Calculated properties

| Crystal | System | Theory | Remark | Result |
|---|---|---|---|---|
| polar Pca2₁ ZrO2 containing Nd on 6.25% of cation sites together with compensating O-site vacancies on 1.56% of O sites | (001) film at -2% biaxial strain, one quasi-random Zr30Nd2O63 cell, single domain, axis 1 the long one and 3 along the polarization as counted from fluorite | r2SCAN | not checked against measurements | piezoelectric stress constant e33 -0.95 C/m²; piezoelectric stress constant e31 -0.90 C/m²; piezoelectric stress constant e32 -2.04 C/m²; piezoelectric stress constant e15 -0.07 C/m²; piezoelectric stress constant e24 0.84 C/m² |
| polar orthorhombic (Pca21) HfO2 with Y on 6.25% of the cation sites and P on 6.25% of the cation sites | stress-free, one quasi-random Hf28Y2P2O64 cell, single domain, axis 1 the long one and 3 along the polarization as counted from fluorite | PBEsol | not checked against measurements | piezoelectric stress constant e33 -1.79 C/m²; piezoelectric stress constant e31 -0.98 C/m²; piezoelectric stress constant e32 -1.84 C/m²; piezoelectric stress constant e15 0.06 C/m²; piezoelectric stress constant e24 0.32 C/m² |
| Mn-doped wurtzite ZnO with Mn on 33.3% of cation sites | stress-free, one quasi-random Zn32Mn16O48 cell, single domain | HSE06 | not checked against measurements; an electronic state is unsure | piezoelectric stress constant e33 1.20 C/m²; piezoelectric stress constant e31 -0.56 C/m²; piezoelectric stress constant e15 -0.42 C/m²; piezoelectric modulus e31,f of a laterally clamped film -1.22 C/m² |
| polar orthorhombic (Pca21) HfO2 with Sc on 9.38% of the cation sites and V on 9.38% of the cation sites | stress-free, one quasi-random Hf26Sc3V3O64 cell, single domain, axis 1 the long one and 3 along the polarization as counted from fluorite | HSE06 | not checked against measurements; functionals disagree widely | piezoelectric stress constant e33 -0.70 C/m² |
| polar Pca2₁ Hf0.5Zr0.5O2 containing Tm on 12.5% of cation sites together with compensating O-site vacancies on 3.12% of O sites | stress-free, one quasi-random Hf14Zr14Tm4O62 cell, single domain, axis 1 the long one and 3 along the polarization as counted from fluorite | r2SCAN+rVV10 | not checked against measurements; functionals disagree widely | piezoelectric stress constant e33 -0.69 C/m² |
| polar orthorhombic (Pca21) HfO2 with Ca on 6.25% of the cation sites and Nb on 12.5% of the cation sites | stress-free, one quasi-random Hf26Nb4Ca2O64 cell, single domain, axis 1 the long one and 3 along the polarization as counted from fluorite | r2SCAN+rVV10 | not checked against measurements; linear only in small strains | piezoelectric stress constant e33 -1.44 C/m²; piezoelectric stress constant e31 -1.63 C/m²; piezoelectric stress constant e32 -1.51 C/m²; piezoelectric stress constant e15 -0.10 C/m²; piezoelectric stress constant e24 1.28 C/m² |
| Mg-doped wurtzite ZnS with Mg on 33.3% of cation sites | stress-free, one quasi-random Zn32Mg16S48 cell, single domain | PBEsol | not checked against measurements | piezoelectric stress constant e33 0.36 C/m²; piezoelectric stress constant e31 -0.20 C/m²; piezoelectric stress constant e15 -0.15 C/m²; piezoelectric modulus e31,f of a laterally clamped film -0.34 C/m² |
| Sr-doped wurtzite Zn0.67Mg0.33O with Sr on 16.7% of cation sites | stress-free, one quasi-random Zn24Mg16Sr8O48 cell, single domain | PBEsol | not checked against measurements | piezoelectric stress constant e33 1.44 C/m²; piezoelectric stress constant e31 -0.55 C/m²; piezoelectric stress constant e15 -0.51 C/m²; piezoelectric modulus e31,f of a laterally clamped film -1.39 C/m² |